crystal & space group & case & method & remark & result \\
\hline
KNaCdSnS$_4$(100) & I-4 & 10.5 Å film & r²SCAN & - & γ$_{surf}$ 0.37 J m-2 \\
Pt2Cu & P63/mmc & (0001) surface, 6.6 Å film & HSE & doubtful: it includes the strain energy of another functional's geometry & γ$_{surf}$ 0.97 J m-2 \\
Zr$_2$Mo$_2$C$_3$ & P-1 & C-site Cl (ClC) (next to 3 Mo and 3 Zr), 1 in 15 & PET-OMat-S (machine-learned potential) & - & substitutional energy 2.47 eV \\
V2TiMoO8 & Immm & (010) surface, 9.8 Å film & r²SCAN & - & magnetization M 0.33 Bohr magnetons per atom \\
NbWMo$_4$(100) & Cmm2 & 6.3 Å film & HISS & - & computed band gap 0.00 eV \\
Ba$_2$SrNBi & P2/m & Bi-site Sn (SnBi), 1 in 6 & PBE0 & - & net magnetic moment of the simulation cell (spin only) 1 μB; max. atomic spin moment m$_s$ 0.366 μB \\
CaPb4S5 & Immm & - & GGA-PBEsol & - & electron effective mass 0.25 m_0 \\
ZrNb$_2$Ti$_3$Ge$_2$Si & Amm2 & - & MS-B86bl & - & N(E) within ~0.4 eV of E$_F$ 0.526 states/eV per atom \\